Computed values

Compound  Space group  Case  Method  Remark  Result
ZrS (zirconium monosulfide)  P6₃/mmc  -  DFT-PBEsol  -  lowest optical phonon at the zone centre (negative if imaginary) 179.3 cm⁻¹
α-silicon nitride  -  (0001) plane strained biaxially by -0.5%  GFN1-xTB (tight binding)  -  hole mass (harmonic mean over directions) 2.416 m_e
PbSnNb₂O₆  P4/mmm  (100) plane strained biaxially by +2.4%  LAK  -  calculated band gap 0.00 eV
SbP4TaO10  Pc  -  DFT-PBE  -  shear modulus (Hill average) 18.85 GPa; Young's modulus (Hill average) 48.66 GPa
ZnGaAlO4  Imma  +2.4% biaxial strain in the (001) plane, other dimensions held  DFT-PBEsol  doubtful  hole mass (harmonic mean over directions) 1.528 m_e
Mg₂GeO₄ (magnesium orthogermanate)  P3̄m1  +1% equibiaxial strain in (0001), other strain components zero  DFT-PBE  -  energy relative to the unstrained cell 1.310 meV/atom; mean in-plane stress, positive in tension 2.201 GPa
MoCoGe  P6̄2m  at the lattice parameters of TiCoGe  DFT-PBEsol  -  net moment 0.36 μB/atom
GaTe  -  sheet, +2% biaxial strain in its plane  PET-MAD-S 1.6 (machine-learned potential)  without LO-TO splitting  top optical phonon 283 cm-1